DFT results

Within r2SCAN+rVV10 on rev-vdW-DF2 geometries, an ordered monolayer of the carboxylic acid C11H5F17O2 (R-COOH → RCOO* + ½ H2, R = 1H,1H,2H,2H-perfluorodecyl) on clean Al(111) single-crystal surface (surface density 3.63 molecules per nm², 1 in each cell) (remark: not checked against measurements) is found to have a work function of the uncoated surface of 4.17 eV.
Within BEEF-vdW on rev-vdW-DF2 geometries, an ordered monolayer of the amine C6H7N (R-NH2 → RNH2*, R = phenyl) on clean Ir(111) single-crystal surface (surface density 3.93 molecules per nm², 2 in each cell) (remark: not checked against measurements) is found to have a work function of the uncoated surface of 5.71 eV.